DFT results

Formula, Space group, System, experiment, Theory, Remark, Result
strontium stannate (SrSnO3), #63, -, -, N12, -, direction-averaged optical dielectric constant 4.109; long-wavelength index of refraction (isotropic average) 2.027
Sc-Pt-Zn compound ScPtZn, #107, -, -, DFT-r2SCAN, -, "near-Fermi-level density of states (DOS, window half-width ≈ 0.2 eV) 0.328 states/eV per atom; Fermi velocity averaged over the Fermi surface 5.287 10⁵ m/s; Drude plasma energy ħω_p averaged over directions 4.017 eV; in-plane Drude plasma frequency 4.529 eV; c-axis unscreened plasma energy 2.718 eV; ρ0λ averaged over transport directions 17.45 10⁻¹⁶ Ω m²"
Sc-Au-Ga compound Sc3AuGa2, #123, -, -, DFT-PBEsol, -, bulk modulus B 93 GPa
InB3Sb2As2, #160, -, -, WC, -, volume 20 Å^3/atom
Zn4S2SeTe, Pm, -0.8% uniaxial strain along [100], -, DFT-r2SCAN, -, volume 22 Å^3/atom
Cs2PdH6, Fm-3m, -, -, DFT-r2SCAN, -, lowest optical phonon frequency at Γ (imaginary shown as negative) 57.53 cm^-1; direction-averaged optical dielectric constant 2.679; long-wavelength index of refraction (isotropic average) 1.637; birefringence Δn (ne − no) 0.000
Mo-Co-Ni-Al compound MoCo2NiAl2, #107, -, -, DFT-PBEsol, -, "near-Fermi-level density of states (DOS, window half-width ≈ 0.4 eV) 0.690 states/eV per atom; spin polarization near the Fermi level 3.19 %; shear modulus (VRH average) 97.35 GPa; Hill-averaged Young's modulus 253.1 GPa; Γ-point frequency of the computational cell's topmost phonon branch 407.0 cm^-1; maximum local spin moment 0.412 μB"
Ta-Nb-Mn compound TaNbMn, #46, -, -, MACE-MPA-0 (machine-learned potential), -, shear modulus (VRH average) 50.13 GPa; Hill-averaged Young's modulus 139.5 GPa; Γ-point frequency of the computational cell's topmost phonon branch 254.4 cm^-1; Nb2Mn–Ta2Mn mixing energy (I4/mcm endmembers as reference) 2.415 meV per atom; polycrystalline Poisson's ratio ν (Hill average) 0.391; aggregate compressional wave velocity VP 4.992 km s⁻¹
TiTaNbAl, F-43m, -, -, DFT (LDA), -, formation energy -0.1 eV per atom
BeCdGeTe4, #82, -, -, DFT-HSE06, -, density ρ 5.472 g/cm^3; mean nearest-neighbour (NN) spacing 2.534 angstrom; lattice parameter a 6.114 angstrom; unit-cell parameter c 11.44 angstrom; ⟨d⟩ from the Cd site to its 4 NNs 2.840 angstrom
InCuAsO4, #82, on the lattice of AgCuAsO4, -, MGGAC, -, "near-Fermi-level density of states (DOS, window half-width ≈ 0.2 eV) 0.219 states/eV per atom"
Bi3SbSi2O10, #1, -, -, DFT-HSE06, doubtful: it includes the strain energy of another functional's geometry, Bi2SiO5–Sb2SiO5 mixing energy (Cmc21 endmembers as reference) 2.326 meV per atom
W-Ir-Ru compound W2IrRu, #139, -, -, MACE-MPA-0 (machine-learned potential), -, formation energy -0.1 eV per atom
trigonal AgC2N3, P3121, +4.5% shear strain between [0001] and [11-20], -, DFT-HSE06, -, calculated band-gap energy 4.4 eV
zinc hafnium nitride (ZnHfN2), #166, -, -, DFT-HSE06, -, calculated direct band gap 3.231 eV
magnesium cadmium mercury telluride (MgCd2Hg2Te5), #160, "+2% biaxial strain in the (0001) plane, other dimensions held", -, PET-OMat-S+D3(BJ) (machine-learned potential), without LO-TO splitting, highest optical phonon frequency at Γ 250 cm^-1
barium silver telluride (BaAg2Te2), #164, -, -, DFT-HSE06, -, formation energy -0.9 eV per atom
Ga3AlSb4, P-4m2, -, -, DFT-r2SCAN, -, calculated band-gap energy 0.7 eV
MgZn2SSe2, #36, -, -, DFT-r2SCAN, -, me* 0.18 m_0
strontium gallate (SrGa2O4), #4, -, "SrGa2O4 (P21/c): static permittivity 9.2 (ceramic, microwave frequency, sintered at 1275 C)", DFT-r2SCAN, -, ε(0) 10
TiSiO4, P2/c, -, -, PBE0, -, calculated direct band gap 5.015 eV
Ni-Cu-Ga compound Ni2CuGa, #123, -, -, DFT-r2SCAN, -, lowest optical phonon frequency at Γ (imaginary shown as negative) 157.7 cm^-1
potassium calcium bismuth arsenide (K2Ca2BiAs), #99, -0.75% biaxial strain in the (001) plane, -, DFT (LDA), -, E(ε) − E(0) 0.437 meV per atom; direction-averaged in-plane stress σip (positive for tension) -0.272 GPa
Mg-Au-Ag compound Mg6AuAg, #139, -, -, PET-OMat-S (machine-learned potential), -, elastic stiffness c44 45.09 GPa; polycrystalline Poisson's ratio ν (Hill average) 0.309; aggregate compressional wave velocity VP 3.955 km s⁻¹; vt (polycrystal) 2.078 km s⁻¹; Debye temperature from elastic constants 254.4 K